Calculated properties

* InAg3Mg2 (space group P-3m1): GGA-PBEsol calculated energy band gap 0.0 eV
* SnMgPAs (space group Cc), (010) surface, 4.2 Å thin film: GGA-PBEsol calculated energy band gap 1.4 eV
* Zn2CdS3 (space group P31m), (10-10) surface, 11.7 Å thin film: r2SCAN meta-GGA IP 6.2 eV
* IrBi3O7 (space group Cmcm), S substituting for Bi (4-fold site), 1 in 12: r2SCAN meta-GGA (remark: doubtful: the cell's symmetry or starting geometry may have kept it from a lower structure) substitution energy E_sub 4.2 eV
* AlCu2Co (space group C2/m): r2SCAN meta-GGA mean density of states in a window of roughly ±0.2 eV centred on E_F 0.415 states/eV per atom, avg. Fermi velocity v_F 4.871 10⁵ m/s, spin polarization near E_F -15.00 %, largest local magnetic moment (spin contribution) 1.160 Bohr magnetons
* Ca6ZnAl (space group C2/m), neutral Zn vacancy, 32-atom cell: BEEF-vdW mean density of states in a window of roughly ±0.4 eV centred on E_F 0.930 states/eV per atom
* tetragonal GeO2, Li(Ge) defect, site fraction 1/8: HSE06 hybrid DFT calculated largest gap near E_F 2.149 eV, calculated energy gap between occupied and unoccupied states 0.000 eV, net spin magnetic moment per cell 3 Bohr magnetons, largest local magnetic moment (spin contribution) 0.567 Bohr magnetons [lab value: undoped GeO2 (rutile, P42/mnm): optical gap = 5.35 eV (direct-allowed transition)]
* Al5RhLa (space group P4/mmm), Zn(Al) defect (3-fold site), site fraction 1/20: GGA-PBEsol mean density of states in a window of roughly ±0.4 eV centred on E_F 0.304 states/eV per atom
* Nb2PdS4Se2 (space group C2/m), Ga(Pd) defect, site fraction 1/5: rVV10 mean density of states in a window of roughly ±0.4 eV centred on E_F 0.187 states/eV per atom
* CuAg4 (space group P4/mmm), (110) surface, 4.0 Å thin film: GGA-PBEsol work function φ 4.4 eV
* HgZn2SeTe2 (space group P3m1), Cd substituting for Zn (site 2 of 4), 1 in 12: optPBE-vdW calculated energy gap between occupied and unoccupied states 0.000 eV
* HfZrTiTe3Se3 (space group Cm): rev-vdW-DF2 mean atomic volume 27 Å^3/atom
* ordered Ta0.5Nb0.5P (space group C2): PET-MAD-S 1.6+D3(BJ) (machine-learned potential) ΔH_f -1.1 eV per atom
* ordered InP0.5As0.5 (space group Pmn21), Ge(In) defect (next to 4 As), site fraction 1/16: HSE06 hybrid DFT (remark: doubtful) net spin magnetic moment per cell 0.000 Bohr magnetons, largest local magnetic moment (spin contribution) 0.000 Bohr magnetons
* ZnPbTe2, neutral Vac(Pb) defect in a sheet, simulation box of 36 atoms: HSE06 hybrid DFT calculated largest gap near E_F 1.085 eV, net spin magnetic moment per cell 2 Bohr magnetons, largest local magnetic moment (spin contribution) 0.446 Bohr magnetons
* Sn2AsTe (space group P-3m1), Se(Te) defect (site 2 of 2), site fraction 1/9: r²SCAN+SOC (remark: doubtful: it includes the strain energy of another functional's geometry) substitution energy E_sub -0.3 eV
* SnPt6Mg (space group P4/mmm), neutral Vac(Pt) defect (next to 2 Mg, 8 Pt and 2 Sn), simulation box of 32 atoms: r2SCAN meta-GGA mean density of states in a window of roughly ±0.4 eV centred on E_F 0.587 states/eV per atom
* Pb3S2Se (space group Immm), (001) surface, 12.7 Å thin film: r²SCAN+SOC conduction band minimum below the vacuum level 3.9 eV
* HfTiV2Se8, sheet: HISS largest local magnetic moment (spin contribution) 1.713 Bohr magnetons
* ordered MoSnSe3.5S0.5 (space group Pm): rev-vdW-DF2 mean atomic volume 23 Å^3/atom
* Ga3AgAu4La2 (space group C222), Si(Ga) defect (4-fold site), site fraction 1/9: r2SCAN meta-GGA mean density of states in a window of roughly ±0.4 eV centred on E_F 0.501 states/eV per atom
* MnY2AsO8 (space group I-4m2): GGA-PBEsol K_0 135 GPa
* Zn3SSe2 (space group I-4m2), (100) surface, 7.8 Å thin film: HLE16 conduction band minimum below the vacuum level 4.3 eV
* Tl3Cs2Br5 (space group C2/m), neutral F(i) defect, supercell size: 30 atoms, reference: pure elements: r²SCAN+D3(BJ)-ATM ΔE_f -1.5 eV